At the DFT-LDA level, tetragonal perovskite PbVO3 (spins antiparallel between neighbouring (001) planes) (remark: doubtful: it includes the strain energy of another functional's geometry) shows a ΔE with respect to the FM-initialized state of 24.42 meV per V atom.